Calculated properties

| Formula | Symmetry | System | Functional | Remark | Result |
|---|---|---|---|---|---|
| splitting of surface-bound Ta(HI)NI3 into surface-bound TaNI3 and HI on the nitrogen-terminated (10-11) face of the epsilon phase of TaN | - | - | r2SCAN+rVV10//rev-vdW-DF2 | the same calculation in rev-vdW-DF2 missed its lab check; only an estimate, as no saddle converged | forward activation barrier from the adsorbed reactant 0.66 eV |
| polar orthorhombic HfO2 (No. 29) with La on 6.25% of cation sites, filling adjacent cation planes perpendicular to the b axis one after another, and compensating vacancies on 1.56% of O sites | - | Hf30La2O63 supercell, cell shape and volume relaxed to zero stress | r2SCAN meta-GGA | not checked against measurements | average ion-clamped dielectric constant ε_∞ 4.68 |
| F at the Σ5 (001) twist grain boundary in fcc Ir | - | substituting for Ir, 2.71 solute atoms per nm² | LAK + Landauer transport | the same calculation in r2SCAN missed its lab check on pure metals' clean boundaries; the solute changed the boundary's structure; may not be converged | solute-induced increase in specific grain boundary resistance 0.17 fΩ m²; specific resistance (resistance × area) 0.794 fΩ m²; average electron reflection coefficient 61.3 %; area-normalised Landauer conductance, G/A 0.7718 ×10¹⁵ S/m² |
| thermal ALD of Mo on Mo(110) from Mo(C6H6)(CO)3, then (CH3)3CNH2 | - | doses: 10 Pa for 2 s then 100 Pa for 10 s, with 5 s purges | a mean-field microkinetic model on rev-vdW-DF2 (worse than guessing on published processes) | this model missed its lab check; the model has no sink for the precursor's carbon, so any that stays limits growth; no growth of Mo, with solid C favoured; that may be false, as this functional puts deposition too far uphill | net growth per cycle (GPC) of Mo at 300 °C 0.019 atoms/nm² |
| reaction Rh(acac)(cod)* → Rh(cyclo[CCH2CH2CHCHCH2CH2CH])(acac)* + H* on Rh(100) | - | acac: acetylacetonate, cod: 1,5-cyclooctadiene | r2SCAN+rVV10//rev-vdW-DF2 | this method puts whole depositions too far uphill | energy of reaction with all species adsorbed separately -0.77 eV |
| molybdenum phosphide (MoP) | P-6m2 | Pd_Mo defect | PBEsol on r2SCAN geometries | not checked against measurements | dissolution energy of Pd with elemental bulk Pd and Mo as reference states 1.73 eV |
| Hf0.5Zr0.5O2 with the monoclinic P21/c structure and dual cation substitution by Al (12.5%) and Mo (6.25%) | - | fully relaxed, single Hf13Zr13Al4Mo2O64 SQS | r2SCAN+rVV10 | - | effective coordination number (ECN) of Mo 5.0; mean bond length at Mo sites 1.895 Å; effective coordination number (ECN) of O 3.0; mean bond length at O sites 2.068 Å |
| Si52N56H16 model of Si-rich a-SiN:H with 13% hydrogen content | - | reaction Si-N + HBr → Si-Br + H-N of one molecule with one Si-N bond, at one 1.74 Å bond picked for a low transition state and for a low product, with the attacked Si bonded to 2 N and 2 Si, and the leaving N to 1 H and 2 Si at angles of 113° and 138° to the bond, in the product | r2SCAN+rVV10 | the glass is a bond-switching model; the attacked bond doesn't fully break | partial charge of the attacked silicon from Bader analysis 1.63 e; AIM charge on the departing nitrogen atom -1.71 e; q_Bader(Br of the molecule) -0.67 e; q_Bader(transferred H) 0.45 e |